Calculated properties

r2SCAN+rVV10 gives Ba₂Sn₂S₅ (C2/m, monoclinic) a visible light transmittance of a 10 nm film of 55 %.
r2SCAN+rVV10 predicts that LaBiS (P4/nmm) has a visible light transmittance of a 10 nm film of 45 %.
r2SCAN+rVV10 predicts that NaTeBr4 (Cccm) has a visible light transmittance of a 10 nm film of 69 %.
r2SCAN+rVV10 predicts that TaSe₅ (Cmcm, orthorhombic) has a visible light transmittance of a 10 nm film of 50 %.
r2SCAN+rVV10 predicts that Ba₂GaBi₄ (I4/mmm, tetragonal) has a visible light transmittance of a 10 nm film of 33 %.
r2SCAN+rVV10 gives zinc monoantimonide (ZnSb) (Imm2, orthorhombic) a visible light transmittance of a 10 nm film of 40 %.
r2SCAN gives Sr2Cu3Si (Pmm2) a visible light transmittance of a 10 nm film of 35 %.
r2SCAN gives NaCaPt₂P₂ (Pmc2₁, orthorhombic) a visible light transmittance of a 10 nm film of 42 %.
r2SCAN+rVV10 predicts that Ag₃Po₂Cl₂ (C2/m, monoclinic) has a visible light transmittance of a 10 nm film of 58 %.
r2SCAN predicts that YbPt₃Ga₂ (P6/mmm, hexagonal) has a visible light transmittance of a 10 nm film of 28 %.
r2SCAN+rVV10 predicts that Ca₃Bi₂Sb (P6₃/mcm, hexagonal) has a visible light transmittance of a 10 nm film of 61 %.
r2SCAN gives LaSiP (Cmcm, orthorhombic) a visible light transmittance of a 10 nm film of 46 %.
r2SCAN predicts that Ca3RuC4 (C2/m) has a visible light transmittance of a 10 nm film of 41 %.
r2SCAN predicts that Sc4SnC2As (P-6m2) has a visible light transmittance of a 10 nm film of 28 %.
r2SCAN gives SrMgPt₂Zn₂ (P-3m1, trigonal) a visible light transmittance of a 10 nm film of 30 %.